First-principles data

W2MoN5 in Cm was studied in r²SCAN, where its volume per atom equals 10.4 Å³/atom. SrMn(CO3)2 in P-31c was studied in r2SCAN+U, where its volume per atom equals 12.2 Å³/atom. MnFeCo in Cmcm was studied in r²SCAN, where its volume per atom equals 12.2 Å³/atom. Mg5As2Te2 in P-3m1 was studied in r2SCAN+rVV10, where its volume per atom equals 26.1 Å³/atom. Within r²SCAN, Ga3AlO3 in P21/c is found to have a volume per atom of 13.3 Å³/atom. CoPd2Te2 in P321 (spin polarisation off) was studied in r²SCAN, where its volume per atom equals 20.1 Å³/atom. Within r2SCAN+rVV10, Bi2SiS5 in P-1 is found to have a volume per atom of 26.4 Å³/atom. Within r2SCAN+U+rVV10, CoSnWO6 in Pbcn is found to have a volume per atom of 11.2 Å³/atom. Within HSE06, Fe2GeO5 in P2/m is found to have a volume per atom of 12.3 Å³/atom. Y7B3 in Cmcm was studied in r²SCAN, where its volume per atom equals 23.9 Å³/atom. Cu2HgRuSe4 in R-3m was studied in r2SCAN+rVV10, where its volume per atom equals 21.5 Å³/atom. LiMn2CuAs2 in P4/nmm was studied in r²SCAN, where its volume per atom equals 17.3 Å³/atom.